First-principles data

TaNbS3Se in P3m1 by DFT-LDA -> mean density of states in a window of roughly ±0.2 eV centred on E<sub>F</sub> 0.864 states/eV per atom
ordered Ti<sub>0.5</sub>Zr<sub>0.5</sub>N in P-6m2 by r2SCAN meta-GGA -> mean density of states in a window of roughly ±0.2 eV centred on E<sub>F</sub> 0.277 states/eV per atom, mean magnitude of the group velocity on the Fermi surface 4.167 10⁵ m/s
Na6SiSe in P-6m2 by DFT (PBEsol) -> mean density of states in a window of roughly ±0.2 eV centred on E<sub>F</sub> 0.269 states/eV per atom
B1 SiC by DFT (PBE) -> mean density of states in a window of roughly ±0.2 eV centred on E<sub>F</sub> 0.153 states/eV per atom, mean magnitude of the group velocity on the Fermi surface 4.992 10⁵ m/s, E − E(R3m) 743.2 meV per atom
HfWS<sub>4</sub> in C2/m, on the lattice of HfZrS4 by optB88-vdW -> mean density of states in a window of roughly ±0.2 eV centred on E<sub>F</sub> 0.740 states/eV per atom
WReS<sub>2</sub>Se<sub>2</sub> in P-6m2 by rev-vdW-DF2 -> mean density of states in a window of roughly ±0.2 eV centred on E<sub>F</sub> 0.475 states/eV per atom
AgAu<sub>4</sub>In in P-6m2 by DFT (PBE) -> mean density of states in a window of roughly ±0.2 eV centred on E<sub>F</sub> 0.297 states/eV per atom
B2 NiGa in Pm-3m by r2SCAN meta-GGA -> mean density of states in a window of roughly ±0.2 eV centred on E<sub>F</sub> 0.407 states/eV per atom, mean magnitude of the group velocity on the Fermi surface 7.647 10⁵ m/s, shear modulus (VRH average) 50.06 GPa, E<sub>VRH</sub> 137.2 GPa, elastic stiffness c12 164.1 GPa, elastic stiffness c44 96.76 GPa
Ag5CuSn2 in Immm, +2.4% biaxial strain in the (010) plane, other dimensions held by DFT (PBE) -> mean density of states in a window of roughly ±0.2 eV centred on E<sub>F</sub> 0.341 states/eV per atom, strain-induced change in total energy 9.215 meV per atom, average in-plane normal stress (+ tensile, − compressive) 2.867 GPa
ZrMoN<sub>2</sub> in R-3m, +1.8% shear strain between [11-20] and [0001] by DFT (PBE) -> mean density of states in a window of roughly ±0.2 eV centred on E<sub>F</sub> 0.546 states/eV per atom, mean magnitude of the group velocity on the Fermi surface 4.739 10⁵ m/s, strain-induced change in total energy 2.140 meV per atom, τ 3.428 GPa
PtGeSTe in R3m by r2SCAN meta-GGA -> mean density of states in a window of roughly ±0.2 eV centred on E<sub>F</sub> 0.497 states/eV per atom, mean magnitude of the group velocity on the Fermi surface 8.514 10⁵ m/s
TaTi<sub>4</sub>C<sub>5</sub> in R-3m, -1.5% biaxial strain in the (0001) plane by DFT (PBE) -> mean density of states in a window of roughly ±0.2 eV centred on E<sub>F</sub> 0.217 states/eV per atom
CeFeCoGe2 in I-4m2 by DFT (PBEsol) -> mean density of states in a window of roughly ±0.2 eV centred on E<sub>F</sub> 1.084 states/eV per atom
simple cubic Sb, at 0.5 GPa by LAK -> mean density of states in a window of roughly ±0.2 eV centred on E<sub>F</sub> 0.475 states/eV per atom, mean magnitude of the group velocity on the Fermi surface 15.92 10⁵ m/s
CuAl<sub>7</sub> in Pmmm by DFT-LDA -> mean density of states in a window of roughly ±0.2 eV centred on E<sub>F</sub> 0.392 states/eV per atom
B2 NbRu in Pm-3m by DFT (PBE) -> mean density of states in a window of roughly ±0.2 eV centred on E<sub>F</sub> 1.538 states/eV per atom, mean magnitude of the group velocity on the Fermi surface 3.437 10⁵ m/s
InS in F-43m by DFT (PBE) -> mean density of states in a window of roughly ±0.2 eV centred on E<sub>F</sub> 0.585 states/eV per atom, mean magnitude of the group velocity on the Fermi surface 4.601 10⁵ m/s
fcc Al by WC -> mean density of states in a window of roughly ±0.2 eV centred on E<sub>F</sub> 0.411 states/eV per atom, mean magnitude of the group velocity on the Fermi surface 14.51 10⁵ m/s
VMoN<sub>2</sub> in P3m1 by r2SCAN meta-GGA -> mean density of states in a window of roughly ±0.2 eV centred on E<sub>F</sub> 0.405 states/eV per atom
ordered Sn<sub>0.1</sub>Ge<sub>0.9</sub> in Imm2 by DFT-LDA -> mean density of states in a window of roughly ±0.2 eV centred on E<sub>F</sub> 0.029 states/eV per atom
TiMoN in R3m, on the lattice of TiMoC by DFT (PBE) -> mean density of states in a window of roughly ±0.2 eV centred on E<sub>F</sub> 0.579 states/eV per atom, mean magnitude of the group velocity on the Fermi surface 3.407 10⁵ m/s, Drude plasma energy ħω_p averaged over directions 3.890 eV, in-plane Drude plasma frequency 3.988 eV, intraband plasma frequency ω<sub>p</sub> (E ∥ c) 3.686 eV, direction-averaged ρλ 12.28 10⁻¹⁶ Ω m²
Sn in Fm-3m by DFT (PBE) -> mean density of states in a window of roughly ±0.2 eV centred on E<sub>F</sub> 0.551 states/eV per atom
Li<sub>2</sub>SnWTe<sub>6</sub> in R3 by rSCAN -> mean density of states in a window of roughly ±0.2 eV centred on E<sub>F</sub> 0.436 states/eV per atom
ordered Sn<sub>0.5</sub>Ge<sub>0.5</sub>As in I-42d by DFT (PBE) -> mean density of states in a window of roughly ±0.2 eV centred on E<sub>F</sub> 0.297 states/eV per atom
Ge<sub>2</sub>C<sub>3</sub> in R3m, -1.5% biaxial strain in the (0001) plane by DFT-LDA -> mean density of states in a window of roughly ±0.2 eV centred on E<sub>F</sub> 0.123 states/eV per atom
ZnSnN<sub>2</sub> in P-6m2 by vdW-DF-cx -> mean density of states in a window of roughly ±0.2 eV centred on E<sub>F</sub> 0.274 states/eV per atom
CoZrH<sub>3</sub> in Cmcm, spins ferromagnetic by rev-vdW-DF2 -> mean density of states in a window of roughly ±0.2 eV centred on E<sub>F</sub> 0.500 states/eV per atom, electron spin polarization in an energy window around E<sub>F</sub> 0.28 %
InGa3P2Sb2 in R3m by r2SCAN meta-GGA -> mean density of states in a window of roughly ±0.2 eV centred on E<sub>F</sub> 0.029 states/eV per atom
Ge3SiC2 in P3m1 by DFT-LDA -> mean density of states in a window of roughly ±0.2 eV centred on E<sub>F</sub> 0.292 states/eV per atom
In3NPAs in P3m1 by LDA (VWN) -> mean density of states in a window of roughly ±0.2 eV centred on E<sub>F</sub> 0.116 states/eV per atom
V<sub>6</sub>GaSn in Pm-3, spins ferromagnetic by SCAN -> mean density of states in a window of roughly ±0.2 eV centred on E<sub>F</sub> 1.103 states/eV per atom, electron spin polarization in an energy window around E<sub>F</sub> -47.55 %, largest local spin magnetic moment μ<sub>spin</sub> 0.385 Bohr magnetons
Nb<sub>2</sub>CoCuSn<sub>2</sub> in P3m1, +4.5% uniaxial strain along [1-100] by RPBE -> mean density of states in a window of roughly ±0.2 eV centred on E<sub>F</sub> 0.812 states/eV per atom